DFT results

With DFT-HSE06, we obtain for germanium-site gallium (Ga_Ge) in GeTe2 in I-4 (site fraction 1/10) a calculated occupied-unoccupied gap of 0.000 eV.
With DFT-PBEsol, we obtain for magnesium-site lithium (Li_Mg) in Mg2PdBi in P4/mmm (site fraction 1/16) a substitution energy of 0.01 eV.
Calculations on NaNiO2(100) surface in Pmmn (11.2 Å thick) with DFT-HSE06 (remark: doubtful) yield an electron affinity (EA) of 3.41 eV.
With HISS, we obtain for the (110) surface of TaNbW2 in Fm-3m (9.1 Å film) a D(E) averaged from about 0.2 eV below to about 0.2 eV above E_F of 0.683 states/eV per atom.
With OFR2, we obtain for In3Te in P4/mmm (remark: doubtful) a D(E) averaged from about 0.2 eV below to about 0.2 eV above E_F of 0.263 states/eV per atom.
Calculations on uranium-site scandium (Sc_U) in UReB3 in P63/mmc (site fraction 1/12) with rMS-RPBEl (remark: doubtful) yield a D(E) averaged from about 0.4 eV below to about 0.4 eV above E_F of 0.631 states/eV per atom.
With PET-OMat-S (machine-learned potential), we obtain for Fe2Pd6Cu in Fmmm a V/N of 14.4 Å3/atom.
Calculations on In2AlTeSe2 in Cm with r²SCAN+D3(BJ) yield a V/N of 30.0 Å3/atom.
With DFT-PBEsol, we obtain for Fe substituting for Ga in α-AgGaO2 in R-3m (1 in 13) a net magnetic moment of the simulation cell (spin only) of 5 μB and a largest local spin magnetic moment μ_spin of 3.882 μB.
With DFT (LDA), we obtain for cadmium-site lithium (Li_Cd) in CdAs2 in I4122 (site fraction 1/8) (remark: doubtful: it includes the strain energy of another functional's geometry) a substitution energy of -0.27 eV.
Calculations on Pt2NiCu3(100) surface in C2/m (15.6 Å thick) with DFT-r2SCAN yield a ⟨d_NN⟩ of 2.531 Å, a height difference between the highest and lowest nuclei in the film of 14.24 Å and a minimum distance between any two atoms of 2.491 Å.
With WC, we obtain for Ti3V2Al in Cmmm a ΔH_f of -0.08 eV/atom.
Calculations on P substituting for S in cinnabar (HgS) in P3221 (1 in 12) with r²SCANh yield a calculated occupied-unoccupied gap of 1.147 eV, a net magnetic moment of the simulation cell (spin only) of 1 μB and a largest local spin magnetic moment μ_spin of 0.323 μB.
With DFT-PBEsol, we obtain for calcium-site yttrium (Y_Ca) in CaCu3O4 in Cmmm (site fraction 1/4) (remark: doubtful) a substitution energy of -1.84 eV.
With DFT-PBEsol, we obtain for a neutral vacancy on the arsenic sublattice (V_As) (site 2 of 3) in Zr2CuAs4 in P-4m2 (28-atom supercell, referenced to the pure elements) (remark: doubtful) an E_f of 0.51 eV.
Calculations on Ba2CuO2F2 in I4/mmm with SevenNet-l3i5 (machine-learned potential) yield a V/N of 16.6 Å3/atom.